Computed values

Q: What does r²SCAN give for zirconium at the gallium position (ZrGa) in amorphous Ga<sub>0.4</sub>O<sub>0.6</sub> (avg. over sites) (remark: the same calculation in HSE06 failed its lab check; a learned potential made the glass; only 2 of 6 sites gave a value)?
A: The (+/-) thermodynamic transition level above the valence band edge is 3.20 eV.

Q: What does r²SCAN+rVV10 give for amorphous SiO<sub>2</sub>-Na<sub>2</sub>O-BaO (14.6 mol% BaO and 12.4 mol% Na<sub>2</sub>O, balance SiO<sub>2</sub>) (remark: a learned potential made the glass)?
A: The mass density is 2.85 g/cm3.